MgBeSn2P4 (I-4)
functional: r2SCAN
formation enthalpy: -0.33 eV atom⁻¹

In2Al2PAs3 (Cm)
functional: PET-OMat-S+D3(BJ) (machine-learned potential)
formation enthalpy: -0.30 eV atom⁻¹

BaCu2BP (I4mm)
functional: PBEsol
formation enthalpy: -0.15 eV atom⁻¹

Ga2Al3P3As2 (R3m)
functional: optB88-vdW
remark: doubtful: it includes the strain energy of another functional's geometry
formation enthalpy: -0.56 eV atom⁻¹

Nb2Mo3 (I4/mmm)
functional: SevenNet-0 (machine-learned potential)
formation enthalpy: -0.18 eV atom⁻¹

Cu2VS4 (P-42m)
functional: LDA
formation enthalpy: -0.58 eV atom⁻¹

Ti3RePd2 (P4/mmm)
functional: OFR2
formation enthalpy: -0.54 eV atom⁻¹

CsZn2BO3Cl2 (R32)
functional: r2SCAN
formation enthalpy: -2.05 eV atom⁻¹